First-principles data

At the DFT-PBEsol level, Ga3Zn in Cmmm, orthorhombic shows a cell volume per atom of 16.9 Å³/atom.